DFT results

[r2SCAN] monoclinic Cu2 S1 Se3 Si1 Zn1(010) in Cm, #8, 11.5 Å thin film: E_vac − E_CBM = 4.00 eV